{"compound": "Sr₅Ga₆O₁₄", "space_group": "P2₁/c", "method": "r²SCAN", "net spin moment [μB per atom]": 0.00}
{"compound": "InAsF₆", "space_group": "R-3", "method": "r²SCAN", "net spin moment [μB per atom]": 0.00}
{"compound": "zircon-type lutetium(III) phosphate", "space_group": "I4₁/amd", "method": "HSE06", "net spin moment [μB per atom]": 0.00}
{"compound": "Zr₄GaC₂", "space_group": "Cmcm", "method": "r2SCAN+rVV10", "net spin moment [μB per atom]": 0.00}
{"compound": "HgBeTe₂", "space_group": "I-42d", "method": "r2SCAN+rVV10", "net spin moment [μB per atom]": 0.00}
{"compound": "Zr₄TiN₄", "space_group": "C2/m", "method": "r²SCAN", "net spin moment [μB per atom]": 0.00}
{"compound": "SrZn₂As₂", "space_group": "P-3m1", "method": "r²SCAN", "net spin moment [μB per atom]": 0.00}
{"compound": "YCo₂B₂", "space_group": "I4/mmm", "method": "r²SCAN", "net spin moment [μB per atom]": 0.00}